Computed values

VGeO₄ in I4̄ by MACE-MPA-0 (machine-learned potential) (remark: doubtful: it relaxed to a cell whose proportions differ from the given one's by over 8%) => C44 7.34 GPa, Poisson's ratio from the Hill-averaged bulk and shear moduli 0.269, longitudinal sound velocity v_l (polycrystalline) 3.577 km s⁻¹, transverse acoustic velocity v_T in polycrystalline form 2.011 km s⁻¹, θ_D from the mean sound velocity 243.3 K
V₂Al intermetallic in I4/mmm, keeping the Nb₂Al lattice by PET-OMat-S (machine-learned potential) => C44 50.16 GPa, Poisson's ratio from the Hill-averaged bulk and shear moduli 0.158, longitudinal sound velocity v_l (polycrystalline) 4.796 km s⁻¹, transverse acoustic velocity v_T in polycrystalline form 3.056 km s⁻¹, θ_D from the mean sound velocity 383.9 K